Relaxed structures from a DFT study of EtSH adsorbed on bare 4H-SiC(11-20)

They can include metastable forms and reference structures, such as a clean host or a free molecule. Learned potentials proposed many of the starting structures, and made any amorphous part.

A slab (C58H6SSi56), relaxed in r2SCAN+rVV10 with the first 48 atoms held:
121
Lattice="10.6518 0 0 0 10.0683 0 0 0 30" pbc="T T F"
C 5.322 3.176 5
C 10.648 3.176 5
C 0.009 8.21 5
C 5.334 8.21 5
C 3.58 0.685 5.093
C 8.906 0.686 5.093
C 1.751 5.72 5.093
C 7.077 5.72 5.093
Si 0.177 4.915 5.233
Si 5.503 4.915 5.233
Si 5.154 9.95 5.233
Si 10.48 9.95 5.233
Si 3.742 2.418 5.278
Si 9.068 2.418 5.278
Si 1.589 7.452 5.278
Si 6.915 7.453 5.278
Si 2.654 0.008 6.533
Si 7.98 0.009 6.532
C 0.896 0.635 6.545
C 6.222 0.635 6.545
Si 0.884 2.519 6.497
Si 6.21 2.519 6.497
Si 2.677 5.043 6.533
Si 8.003 5.043 6.533
C 4.435 5.669 6.545
C 9.761 5.669 6.545
Si 4.447 7.553 6.497
Si 9.773 7.553 6.497
C 2.646 3.164 6.559
C 7.971 3.164 6.558
C 2.685 8.198 6.559
C 8.011 8.198 6.559
C 3.536 0.614 8.109
C 8.862 0.615 8.109
Si 3.553 2.506 8.117
Si 8.879 2.507 8.117
C 0.009 3.133 8.095
C 5.335 3.133 8.095
Si 0.018 5.021 8.114
Si 5.344 5.021 8.114
C 1.795 5.648 8.109
C 7.121 5.649 8.109
Si 1.778 7.54 8.117
Si 7.104 7.542 8.118
C 5.322 8.167 8.096
C 10.648 8.167 8.095
Si 5.313 10.055 8.114
Si 10.639 10.055 8.114
C 0.887 0.616 9.645
C 6.209 0.615 9.647
Si 0.884 2.511 9.643
Si 6.207 2.509 9.644
C 2.659 3.144 9.643
C 7.984 3.144 9.644
Si 2.669 5.031 9.645
Si 7.993 5.03 9.645
C 4.445 5.652 9.645
C 9.771 5.651 9.645
Si 4.449 7.549 9.648
Si 9.774 7.547 9.645
C 2.671 8.178 9.645
C 7.998 8.178 9.646
Si 2.666 10.064 9.647
Si 7.986 10.065 9.644
C 3.538 0.614 11.181
C 8.864 0.613 11.18
Si 3.552 2.504 11.169
Si 8.879 2.505 11.168
C 0.007 3.132 11.193
C 5.332 3.135 11.194
Si 0.018 5.021 11.173
Si 5.343 5.022 11.175
C 1.794 5.649 11.181
C 7.12 5.648 11.181
Si 1.78 7.542 11.174
Si 7.101 7.541 11.173
C 5.323 8.17 11.195
C 10.648 8.166 11.197
Si 5.318 10.06 11.193
Si 10.641 10.054 11.174
Si 7.971 0.007 12.749
C 0.901 0.632 12.744
C 6.216 0.629 12.746
C 2.641 3.166 12.722
C 7.97 3.162 12.729
C 4.436 5.67 12.744
C 9.759 5.667 12.744
C 2.689 8.198 12.733
C 8.007 8.193 12.736
Si 2.67 0.011 12.765
Si 0.885 2.515 12.786
Si 6.207 2.508 12.784
Si 2.679 5.044 12.755
Si 8 5.04 12.756
Si 4.457 7.561 12.8
Si 9.768 7.551 12.793
Si 3.722 2.412 14.005
Si 9.073 2.416 13.998
Si 0.177 4.914 14.049
Si 6.898 7.443 14.013
Si 1.591 7.453 14.006
Si 10.482 9.947 14.047
Si 5.5 4.911 14.052
C 3.592 0.681 14.195
C 8.904 0.68 14.2
C 1.749 5.719 14.2
C 7.078 5.708 14.203
Si 5.239 10.002 14.206
C 5.308 3.171 14.291
C 10.649 3.173 14.289
C 0.008 8.208 14.295
C 5.33 8.209 14.298
S 6.32 0.796 16.097
H 6.796 9.675 16.535
H 3.824 9.214 16.645
H 4.251 1.619 16.825
C 4.924 0.892 17.283
C 4.234 9.643 17.559
H 4.92 8.917 17.999
H 5.35 1.34 18.182
H 3.415 9.808 18.262

A slab (C58H6SSi56), relaxed in r2SCAN+rVV10 with the first 48 atoms held:
121
Lattice="10.6518 0 0 0 10.0683 0 0 0 30" pbc="T T F"
C 5.322 3.176 5
C 10.648 3.176 5
C 0.009 8.21 5
C 5.334 8.21 5
C 3.58 0.685 5.093
C 8.906 0.686 5.093
C 1.751 5.72 5.093
C 7.077 5.72 5.093
Si 0.177 4.915 5.233
Si 5.503 4.915 5.233
Si 5.154 9.95 5.233
Si 10.48 9.95 5.233
Si 3.742 2.418 5.278
Si 9.068 2.418 5.278
Si 1.589 7.452 5.278
Si 6.915 7.453 5.278
Si 2.654 0.008 6.533
Si 7.98 0.009 6.532
C 0.896 0.635 6.545
C 6.222 0.635 6.545
Si 0.884 2.519 6.497
Si 6.21 2.519 6.497
Si 2.677 5.043 6.533
Si 8.003 5.043 6.533
C 4.435 5.669 6.545
C 9.761 5.669 6.545
Si 4.447 7.553 6.497
Si 9.773 7.553 6.497
C 2.646 3.164 6.559
C 7.971 3.164 6.558
C 2.685 8.198 6.559
C 8.011 8.198 6.559
C 3.536 0.614 8.109
C 8.862 0.615 8.109
Si 3.553 2.506 8.117
Si 8.879 2.507 8.117
C 0.009 3.133 8.095
C 5.335 3.133 8.095
Si 0.018 5.021 8.114
Si 5.344 5.021 8.114
C 1.795 5.648 8.109
C 7.121 5.649 8.109
Si 1.778 7.54 8.117
Si 7.104 7.542 8.118
C 5.322 8.167 8.096
C 10.648 8.167 8.095
Si 5.313 10.055 8.114
Si 10.639 10.055 8.114
C 0.887 0.616 9.645
C 6.209 0.615 9.647
Si 0.884 2.511 9.643
Si 6.207 2.509 9.644
C 2.659 3.144 9.644
C 7.984 3.144 9.644
Si 2.669 5.031 9.645
Si 7.993 5.03 9.644
C 4.445 5.652 9.644
C 9.771 5.651 9.645
Si 4.449 7.549 9.647
Si 9.774 7.547 9.645
C 2.671 8.177 9.645
C 7.998 8.178 9.646
Si 2.666 10.064 9.648
Si 7.986 10.065 9.644
C 3.538 0.614 11.183
C 8.866 0.613 11.18
Si 3.553 2.504 11.17
Si 8.88 2.505 11.168
C 0.008 3.132 11.193
C 5.333 3.134 11.193
Si 0.019 5.021 11.173
Si 5.342 5.021 11.174
C 1.794 5.649 11.181
C 7.119 5.648 11.18
Si 1.78 7.542 11.174
Si 7.1 7.541 11.172
C 5.322 8.169 11.195
C 10.648 8.166 11.197
Si 5.318 10.059 11.193
Si 10.642 10.054 11.175
Si 7.972 0.008 12.748
C 0.901 0.633 12.747
C 6.218 0.629 12.745
C 2.641 3.165 12.725
C 7.971 3.162 12.728
C 4.434 5.67 12.742
C 9.759 5.668 12.744
C 2.687 8.198 12.733
C 8.007 8.194 12.736
Si 2.671 0.011 12.769
Si 0.886 2.515 12.788
Si 6.209 2.509 12.784
Si 2.678 5.043 12.756
Si 8.001 5.04 12.755
Si 4.454 7.559 12.799
Si 9.768 7.551 12.793
Si 3.729 2.41 14.004
Si 9.071 2.418 13.999
Si 0.176 4.914 14.05
Si 5.499 4.912 14.049
Si 6.896 7.442 14.009
Si 1.59 7.453 14.007
Si 10.48 9.948 14.049
C 3.597 0.679 14.2
C 8.9 0.682 14.203
C 1.749 5.719 14.2
C 7.077 5.708 14.2
Si 5.242 9.998 14.199
C 5.311 3.174 14.286
C 10.648 3.174 14.29
C 0.006 8.209 14.296
C 5.326 8.206 14.295
S 6.324 0.676 16.138
H 6.989 9.587 16.335
H 3.801 2.105 16.909
H 4.271 9.706 16.864
C 4.964 0.333 17.34
C 4.292 1.625 17.755
H 5.006 2.329 18.184
H 5.447 9.91 18.184
H 3.528 1.405 18.503

A slab (C58H6SSi56), relaxed in r2SCAN+rVV10 with the first 48 atoms held:
121
Lattice="10.6518 0 0 0 10.0683 0 0 0 30" pbc="T T F"
C 5.322 3.176 5
C 10.648 3.176 5
C 0.009 8.21 5
C 5.334 8.21 5
C 3.58 0.685 5.093
C 8.906 0.686 5.093
C 1.751 5.72 5.093
C 7.077 5.72 5.093
Si 0.177 4.915 5.233
Si 5.503 4.915 5.233
Si 5.154 9.95 5.233
Si 10.48 9.95 5.233
Si 3.742 2.418 5.278
Si 9.068 2.418 5.278
Si 1.589 7.452 5.278
Si 6.915 7.453 5.278
Si 2.654 0.008 6.533
Si 7.98 0.009 6.532
C 0.896 0.635 6.545
C 6.222 0.635 6.545
Si 0.884 2.519 6.497
Si 6.21 2.519 6.497
Si 2.677 5.043 6.533
Si 8.003 5.043 6.533
C 4.435 5.669 6.545
C 9.761 5.669 6.545
Si 4.447 7.553 6.497
Si 9.773 7.553 6.497
C 2.646 3.164 6.559
C 7.971 3.164 6.558
C 2.685 8.198 6.559
C 8.011 8.198 6.559
C 3.536 0.614 8.109
C 8.862 0.615 8.109
Si 3.553 2.506 8.117
Si 8.879 2.507 8.117
C 0.009 3.133 8.095
C 5.335 3.133 8.095
Si 0.018 5.021 8.114
Si 5.344 5.021 8.114
C 1.795 5.648 8.109
C 7.121 5.649 8.109
Si 1.778 7.54 8.117
Si 7.104 7.542 8.118
C 5.322 8.167 8.096
C 10.648 8.167 8.095
Si 5.313 10.055 8.114
Si 10.639 10.055 8.114
C 0.887 0.616 9.644
Si 0.883 2.51 9.643
Si 6.21 2.503 9.641
C 2.66 3.143 9.644
C 7.984 3.144 9.649
Si 2.668 5.03 9.643
Si 7.995 5.032 9.646
C 4.445 5.653 9.64
C 9.771 5.651 9.645
Si 9.774 7.547 9.645
Si 4.449 7.552 9.644
C 2.671 8.177 9.643
C 7.998 8.177 9.646
Si 2.667 10.063 9.646
Si 7.985 10.065 9.646
C 6.208 0.614 9.652
C 3.544 0.613 11.177
C 8.861 0.61 11.181
Si 3.547 2.497 11.17
Si 8.88 2.499 11.174
C 0.008 3.133 11.195
C 5.325 3.138 11.197
Si 0.015 5.022 11.175
Si 5.347 5.027 11.162
C 1.792 5.648 11.177
C 7.121 5.649 11.185
Si 1.777 7.543 11.171
Si 7.103 7.546 11.177
C 5.325 8.171 11.185
C 10.646 8.166 11.195
Si 5.322 10.059 11.213
Si 10.64 10.055 11.175
C 0.918 0.633 12.733
Si 6.215 2.484 12.732
C 2.653 3.169 12.719
C 7.962 3.16 12.742
Si 2.673 5.047 12.748
C 4.431 5.668 12.712
C 9.759 5.668 12.749
C 2.691 8.195 12.722
C 8.005 8.193 12.743
Si 2.679 0.008 12.756
Si 7.964 0.011 12.762
C 6.2 0.619 12.784
Si 0.887 2.516 12.786
Si 8 5.039 12.764
Si 4.459 7.569 12.779
Si 9.77 7.554 12.797
Si 9.086 2.415 14.008
Si 5.488 5.021 14.046
Si 1.604 7.454 14.007
Si 6.898 7.45 14.028
Si 10.508 9.947 14.04
Si 3.646 2.393 14.051
Si 0.185 4.919 14.055
C 3.603 0.674 14.178
C 8.944 0.689 14.166
C 1.762 5.719 14.195
C 7.098 5.706 14.232
C 0.008 3.182 14.284
C 5.269 3.234 14.304
C 0.02 8.208 14.289
C 5.312 8.168 14.274
Si 5.256 9.979 14.362
H 5.829 2.854 15.166
H 7.734 8.949 15.769
S 6.068 0.57 16.249
C 7.286 9.348 16.691
H 5.875 7.762 17.062
H 8.109 9.875 17.179
C 6.7 8.263 17.57
H 7.466 7.522 17.813
H 6.319 8.685 18.5

A slab (C58H6SSi56), relaxed in r2SCAN+rVV10 with the first 48 atoms held:
121
Lattice="10.6518 0 0 0 10.0683 0 0 0 30" pbc="T T F"
C 5.322 3.176 5
C 10.648 3.176 5
C 0.009 8.21 5
C 5.334 8.21 5
C 3.58 0.685 5.093
C 8.906 0.686 5.093
C 1.751 5.72 5.093
C 7.077 5.72 5.093
Si 0.177 4.915 5.233
Si 5.503 4.915 5.233
Si 5.154 9.95 5.233
Si 10.48 9.95 5.233
Si 3.742 2.418 5.278
Si 9.068 2.418 5.278
Si 1.589 7.452 5.278
Si 6.915 7.453 5.278
Si 2.654 0.008 6.533
Si 7.98 0.009 6.532
C 0.896 0.635 6.545
C 6.222 0.635 6.545
Si 0.884 2.519 6.497
Si 6.21 2.519 6.497
Si 2.677 5.043 6.533
Si 8.003 5.043 6.533
C 4.435 5.669 6.545
C 9.761 5.669 6.545
Si 4.447 7.553 6.497
Si 9.773 7.553 6.497
C 2.646 3.164 6.559
C 7.971 3.164 6.558
C 2.685 8.198 6.559
C 8.011 8.198 6.559
C 3.536 0.614 8.109
C 8.862 0.615 8.109
Si 3.553 2.506 8.117
Si 8.879 2.507 8.117
C 0.009 3.133 8.095
C 5.335 3.133 8.095
Si 0.018 5.021 8.114
Si 5.344 5.021 8.114
C 1.795 5.648 8.109
C 7.121 5.649 8.109
Si 1.778 7.54 8.117
Si 7.104 7.542 8.118
C 5.322 8.167 8.096
C 10.648 8.167 8.095
Si 5.313 10.055 8.114
Si 10.639 10.055 8.114
C 0.888 0.617 9.642
C 6.209 0.614 9.649
Si 0.883 2.512 9.645
Si 6.207 2.507 9.645
C 2.66 3.143 9.644
C 7.983 3.143 9.644
Si 2.667 5.029 9.645
Si 7.994 5.027 9.644
C 4.446 5.652 9.647
C 9.77 5.651 9.645
Si 4.448 7.548 9.643
Si 9.773 7.546 9.642
C 2.671 8.178 9.646
C 7.997 8.178 9.645
Si 2.668 10.067 9.648
Si 7.985 10.067 9.643
Si 5.324 0.005 11.209
C 3.545 0.615 11.177
C 8.863 0.613 11.176
Si 3.552 2.504 11.175
Si 8.875 2.504 11.172
C 0.004 3.132 11.193
C 5.335 3.127 11.195
Si 0.015 5.019 11.175
Si 5.346 5.011 11.174
C 1.791 5.65 11.179
C 7.12 5.646 11.183
Si 1.771 7.542 11.17
Si 7.106 7.536 11.168
C 5.334 8.177 11.192
C 10.642 8.169 11.194
Si 10.642 10.06 11.173
C 0.919 0.635 12.731
C 2.638 3.167 12.723
C 7.966 3.159 12.732
C 4.43 5.678 12.742
C 9.758 5.669 12.748
Si 4.433 7.558 12.723
C 2.685 8.203 12.729
C 7.998 8.2 12.73
Si 2.685 0.023 12.765
Si 7.971 0.021 12.753
C 6.209 0.609 12.77
Si 0.884 2.519 12.789
Si 6.205 2.494 12.799
Si 2.674 5.039 12.753
Si 8.003 5.033 12.758
Si 9.768 7.553 12.789
Si 3.704 2.411 14.032
Si 9.071 2.421 14.009
Si 5.497 4.894 14.039
Si 6.96 7.433 14.023
Si 1.579 7.454 13.999
Si 10.506 9.956 14.033
Si 0.179 4.915 14.058
C 3.591 0.681 14.194
C 8.941 0.69 14.161
C 1.753 5.726 14.196
C 7.07 5.706 14.205
C 5.294 3.174 14.269
C 10.65 3.18 14.291
C 0.002 8.214 14.284
C 5.331 8.217 14.267
Si 5.282 0.028 14.352
H 4.823 7.791 15.143
H 7.842 8.96 15.664
S 6.181 0.557 16.229
C 7.281 9.205 16.583
H 6.687 8.345 16.898
H 8.905 0.357 17.298
C 8.296 9.59 17.643
H 8.951 8.743 17.855
H 7.798 9.884 18.569

A slab (C58H6SSi56), relaxed in r2SCAN+rVV10 with the first 48 atoms held:
121
Lattice="10.6518 0 0 0 10.0683 0 0 0 30" pbc="T T F"
C 5.322 3.176 5
C 10.648 3.176 5
C 0.009 8.21 5
C 5.334 8.21 5
C 3.58 0.685 5.093
C 8.906 0.686 5.093
C 1.751 5.72 5.093
C 7.077 5.72 5.093
Si 0.177 4.915 5.233
Si 5.503 4.915 5.233
Si 5.154 9.95 5.233
Si 10.48 9.95 5.233
Si 3.742 2.418 5.278
Si 9.068 2.418 5.278
Si 1.589 7.452 5.278
Si 6.915 7.453 5.278
Si 2.654 0.008 6.533
Si 7.98 0.009 6.532
C 0.896 0.635 6.545
C 6.222 0.635 6.545
Si 0.884 2.519 6.497
Si 6.21 2.519 6.497
Si 2.677 5.043 6.533
Si 8.003 5.043 6.533
C 4.435 5.669 6.545
C 9.761 5.669 6.545
Si 4.447 7.553 6.497
Si 9.773 7.553 6.497
C 2.646 3.164 6.559
C 7.971 3.164 6.558
C 2.685 8.198 6.559
C 8.011 8.198 6.559
C 3.536 0.614 8.109
C 8.862 0.615 8.109
Si 3.553 2.506 8.117
Si 8.879 2.507 8.117
C 0.009 3.133 8.095
C 5.335 3.133 8.095
Si 0.018 5.021 8.114
Si 5.344 5.021 8.114
C 1.795 5.648 8.109
C 7.121 5.649 8.109
Si 1.778 7.54 8.117
Si 7.104 7.542 8.118
C 5.322 8.167 8.096
C 10.648 8.167 8.095
Si 5.313 10.055 8.114
Si 10.639 10.055 8.114
C 0.888 0.617 9.644
C 6.21 0.613 9.65
Si 0.883 2.511 9.645
Si 6.209 2.506 9.642
C 2.66 3.143 9.644
C 7.985 3.143 9.644
Si 2.667 5.028 9.644
Si 7.994 5.028 9.644
C 4.445 5.652 9.646
C 9.77 5.652 9.645
Si 4.447 7.548 9.64
Si 9.771 7.547 9.643
C 2.67 8.178 9.646
C 7.997 8.178 9.646
Si 2.667 10.067 9.649
Si 7.986 10.067 9.645
Si 5.323 0.003 11.209
C 3.545 0.614 11.18
C 8.862 0.613 11.179
Si 3.554 2.503 11.173
Si 8.876 2.505 11.173
C 0.005 3.132 11.194
C 5.337 3.126 11.191
Si 0.014 5.019 11.176
Si 5.347 5.009 11.168
C 1.789 5.649 11.178
C 7.12 5.648 11.184
Si 1.766 7.542 11.168
Si 7.105 7.539 11.171
C 5.332 8.176 11.187
C 10.638 8.17 11.194
Si 10.642 10.061 11.177
C 0.921 0.635 12.737
C 2.642 3.164 12.722
C 7.968 3.165 12.729
Si 2.673 5.037 12.75
C 4.429 5.668 12.732
Si 4.425 7.547 12.708
C 2.682 8.201 12.721
C 7.994 8.203 12.738
Si 2.687 0.02 12.769
Si 7.972 0.023 12.761
C 6.211 0.611 12.772
Si 0.887 2.519 12.791
Si 6.208 2.496 12.79
Si 8.003 5.038 12.759
C 9.758 5.673 12.75
Si 9.765 7.556 12.793
Si 3.71 2.407 14.027
Si 9.082 2.432 14.004
Si 5.497 4.896 14.032
Si 6.951 7.446 14.037
Si 1.581 7.456 13.995
Si 10.505 9.959 14.042
Si 0.184 4.922 14.059
C 3.597 0.679 14.203
C 8.947 0.707 14.157
C 1.76 5.728 14.194
C 7.065 5.714 14.205
C 5.301 8.198 14.244
Si 5.287 0.011 14.345
C 0.009 3.188 14.293
C 5.301 3.171 14.267
C 0.006 8.216 14.282
H 4.791 7.782 15.123
H 6.965 2.29 15.961
S 6.347 10.053 16.211
C 6.77 1.65 16.822
H 4.763 2.378 17.12
H 7.701 1.508 17.375
C 5.683 2.251 17.691
H 5.999 3.233 18.054
H 5.466 1.617 18.551
